## HfZrO₄ in Pc, vacancy on the hafnium sublattice, polar orthorhombic phase, Hf and Zr in alternate (001) planes, charge -1, spin 1/2, about C1 symmetry, nucleus: Zr with 7 O at 2.04 to 2.29 Å, 5.12 Å from the atom with the most spin
PBEsol on HSE06 geometries results
remark: the state is in doubt; the sign means little, as η is near 1
quadrupole coupling eQVzz/h of ⁹¹Zr: 27.0 MHz

## m-ZrO₂, lanthanum-for-zirconium substitution, charge +1, spin 1, about C1 symmetry, nucleus: Zr with 7 O at 2.03 to 2.33 Å, 3.96 Å from the atom with the most spin
DD-PBE0 on HSE06 geometries results
remark: a lower, rearranged state exists
quadrupole coupling eQVzz/h of ⁹¹Zr: 25.9 MHz
net spin on the atom (in its Voronoi cell): 0.006 electrons